Simulation summary

When p-type carriers in Sr₃LaTa₃O₁₂ in R3m is calculated with r2SCAN with spin–orbit coupling, the highest power factor over relaxation time (300 K) is 15 ×10¹⁰ W/(m K² s), the highest power factor over relaxation time (600 K) is 27 ×10¹⁰ W/(m K² s) and the highest power factor over relaxation time (900 K) is 32 ×10¹⁰ W/(m K² s).
When p-type carriers in Ca₂ZrSnO₆ in R3 is calculated with r2SCAN with spin–orbit coupling (remark: The holes are so heavy that they may hop rather than move in bands, which the calculation assumes), the highest power factor over relaxation time (300 K) is 22 ×10¹⁰ W/(m K² s), the highest power factor over relaxation time (600 K) is 24 ×10¹⁰ W/(m K² s) and the highest power factor over relaxation time (900 K) is 27 ×10¹⁰ W/(m K² s).
We ran HSE on holes in BiSb7Te12 in C2/m and found that its highest power factor over relaxation time (300 K) is 17 ×10¹⁰ W/(m K² s), its highest power factor over relaxation time (600 K) is 38 ×10¹⁰ W/(m K² s) and its highest power factor over relaxation time (900 K) is 57 ×10¹⁰ W/(m K² s).
We ran HSE on p-type carriers in PrAuGe in P6₃mc and found that its highest power factor over relaxation time (300 K) is 1.2 ×10¹⁰ W/(m K² s), its highest power factor over relaxation time (600 K) is 2.6 ×10¹⁰ W/(m K² s) and its highest power factor over relaxation time (900 K) is 2.9 ×10¹⁰ W/(m K² s).
When free carriers (electrons) in Cs₂UO₂Br₄ in P2₁/c is calculated with HSE06 with spin–orbit coupling (remark: The electrons are so heavy that they may hop rather than move in bands, which the calculation assumes), the highest power factor over relaxation time (300 K) is 0.35 ×10¹⁰ W/(m K² s), the highest power factor over relaxation time (600 K) is 0.19 ×10¹⁰ W/(m K² s) and the highest power factor over relaxation time (900 K) is 0.13 ×10¹⁰ W/(m K² s).
When p-type carriers in TlAlMo₂O₈ in P-3m1 is calculated with r2SCAN with spin–orbit coupling, the highest power factor over relaxation time (300 K) is 15 ×10¹⁰ W/(m K² s), the highest power factor over relaxation time (600 K) is 24 ×10¹⁰ W/(m K² s) and the highest power factor over relaxation time (900 K) is 27 ×10¹⁰ W/(m K² s).
When p-type carriers in Cu₃TaTe₃Se in R3m is calculated with r2SCAN with spin–orbit coupling (remark: The undoped crystal's own electrons and holes change the coefficient by 10 μV/K or more up to 10¹⁸ per cm³ at 900 K, and the second set's often at heavier doping and lower temperature too. Those values hang on the gap, and on giving electrons and holes the same relaxation time. r2SCAN usually makes a gap too narrow. HSE06 gives these bands a gap of 1.60 eV), the highest power factor over relaxation time (with a coefficient of at least 100 microvolt per K, 300 K) is 2.5 ×10¹⁰ W/(m K² s) and the highest power factor over relaxation time (with a coefficient of at least 100 microvolt per K, 600 K) is 22 ×10¹⁰ W/(m K² s).
We ran r2SCAN with spin–orbit coupling on p-type carriers in β-GaSe and found that its highest power factor over relaxation time (300 K) is 5.3 ×10¹⁰ W/(m K² s), its highest power factor over relaxation time (600 K) is 13 ×10¹⁰ W/(m K² s) and its highest power factor over relaxation time (900 K) is 21 ×10¹⁰ W/(m K² s).
We ran HSE06 with spin–orbit coupling on electrons in BeCN2 in I-4m2 and found that its highest power factor over relaxation time (300 K) is 12 ×10¹⁰ W/(m K² s), its highest power factor over relaxation time (600 K) is 41 ×10¹⁰ W/(m K² s) and its highest power factor over relaxation time (900 K) is 86 ×10¹⁰ W/(m K² s).
When free carriers (electrons) in RbBe₂P₃O₁₀ in C2/c is calculated with r2SCAN with spin–orbit coupling, the highest power factor over relaxation time (300 K) is 3.1 ×10¹⁰ W/(m K² s), the highest power factor over relaxation time (600 K) is 8.5 ×10¹⁰ W/(m K² s) and the highest power factor over relaxation time (900 K) is 16 ×10¹⁰ W/(m K² s).
We ran HSE06 with spin–orbit coupling on p-type carriers in CuTaO₃ in R-3 (remark: The holes are so heavy that they may hop rather than move in bands, which the calculation assumes) and found that its highest power factor over relaxation time (300 K) is 16 ×10¹⁰ W/(m K² s), its highest power factor over relaxation time (600 K) is 16 ×10¹⁰ W/(m K² s) and its highest power factor over relaxation time (900 K) is 15 ×10¹⁰ W/(m K² s).
When p-type carriers in ZnSiAsP in Cc is calculated with r2SCAN with spin–orbit coupling, the highest power factor over relaxation time (with a coefficient of at least 100 microvolt per K, 300 K) is 9.2 ×10¹⁰ W/(m K² s) and the highest power factor over relaxation time (with a coefficient of at least 100 microvolt per K, 600 K) is 42 ×10¹⁰ W/(m K² s).